First-principles data

wurtzite InSb (P63mc), (11-20) surface, 9.1 Å film by MACE-MPA-0 (machine-learned potential) -> E_surf 0.35 J/m²
AlAs4GaIn2 (0 1 0) (Cm, No. 8), 4.2 Å film by DFT-PBE (remark: doubtful: it includes the strain energy of another functional's geometry) -> E_surf 0.44 J/m²
pyrite-type ZnSe2 (Pa-3), (110) surface, 6.6 Å film by DFT-PBEsol -> E_surf 0.50 J/m²
hafnium titanate (0 0 1) (C2/m, No. 12), 12.9 Å film by CHGNet 0.3.0+D3(BJ) (machine-learned potential) -> E_surf 0.68 J/m²
fcc iron (0 0 1), 5.2 Å film by DFT-PBE (remark: not the ground state) -> E_surf 2.14 J/m²; vs experiment: Fe (γ, Fm-3m): mean surface energy 2.15 J/m² (high temperature, printed temperature unit doubtful)
Au3CoCu2Sn6 (10-10) (P-3m1, No. 164), 7.2 Å film by PET-OMat-S (machine-learned potential) -> E_surf 0.61 J/m²
fcc calcium (1 1 0), 17.4 Å film by MEAM (force field) -> E_surf 0.47 J/m²
PtAl2 (I4/mcm), (100) surface, 9.1 Å film by DFT-r2SCAN -> E_surf 1.50 J/m²